Calculated properties

bare wurtzite ZnO(10-10), C atom (in C3H7O; bonded to 3 H and C; one of 2 alike) of the adsorbed product of the step Ti(OiPr)4 → Ti(OiPr)3* + OiPr*, coverage 0.75 per nm² by HSE06 ΔSCF on r2SCAN+rVV10 geometries (remark: its lab check passed, but had no case like this; the product may have lower forms) -> core-level C 1s binding energy (from the vacuum level of the adsorbate-free surface, calibrated to one measured line) 289.84 eV
α-cristobalite SiO2(101) with 2.4 OSiMe3 and 2.4 OH per nm², C atom (in a molecule with no bond to the surface; bonded to H and 2 C) of intact adsorbed 2,2,6,6-tetramethyl-3,5-heptanedione (enol), coverage 0.61 per nm² by r2SCAN ΔSCF on r2SCAN+rVV10 geometries (remark: its lab check passed, but had no case like this; one of several forms of this termination) -> core-level C 1s binding energy (from the vacuum level of the adsorbate-free surface, calibrated to one measured line) 289.67 eV
pristine β-Si3N4(10-10), C atom (bonded to 3 H and O) of intact adsorbed MeOH, surface coverage 0.76 nm⁻² by HSE06 ΔSCF on r2SCAN+rVV10 geometries (remark: its lab check passed, but had no case like this; less sure, as electrons probably drifted into a level that the hole pulls down) -> core-level C 1s binding energy (from the vacuum level of the adsorbate-free surface, calibrated to one measured line) 294.05 eV
amorphous HfO2 with 6.7 F per nm², C atom (bonded to 3 H and Si; one of 3 alike) of intact adsorbed SiHMe3, coverage 0.84 per nm² by PBEsol ΔSCF on r2SCAN+rVV10 geometries (remark: its lab check passed, but had no case like this; one small patch, and a learned potential made the glass; the surface is metastable, as it has a lower form) -> core-level C 1s binding energy (from the vacuum level of the adsorbate-free surface, calibrated to one measured line) 289.86 eV
hydroxyl-covered (0001) face of alpha-Al2O3 bearing 15.3 bridged OH groups per square nanometre, C atom (in a molecule with no bond to the surface; bonded to 2 H and 2 C) of intact adsorbed (2,4-dimethylpentadienyl)(ethylcyclopentadienyl)ruthenium, surface coverage 0.73 nm⁻² by HSE06 ΔSCF on r2SCAN+rVV10 geometries (remark: its lab check passed, but had no case like this) -> core-level C 1s binding energy (from the vacuum level of the adsorbate-free surface, calibrated to one measured line) 289.76 eV
pristine (010) facet of Pnma NiSi (smallest lattice constant b), C atom (bonded to H and 2 C, and to Ni of the surface) of intact adsorbed pyrrole, surface coverage 0.89 nm⁻² by r2SCAN ΔSCF on r2SCAN+rVV10 geometries (remark: its lab check passed, but had no case like this; the thin slab distorts; the surface is metastable, as it has a lower form) -> core-level C 1s binding energy (from the Fermi level, calibrated to one measured line) 284.59 eV
clean monoclinic ZrO2(-111) slab, C atom (bonded to 3 H and Si; one of 3 alike) of intact adsorbed SiHMe3, surface coverage 0.75 nm⁻² by PBEsol ΔSCF on r2SCAN+rVV10 geometries (remark: its lab check passed, but had no case like this; at best metastable, as a reacted form is lower) -> core-level C 1s binding energy (from the vacuum level of the adsorbate-free surface, calibrated to one measured line) 289.70 eV
bare Cu(100), C atom (bonded to 3 H and Si; one of 3 alike) of intact adsorbed SiMe3(NMe2), coverage 0.99 per nm² by r2SCAN ΔSCF on r2SCAN+rVV10 geometries (remark: its lab check passed, but had no case like this; the hole is probably overscreened in this small cell) -> core-level C 1s binding energy (from the Fermi level, calibrated to one measured line) 284.44 eV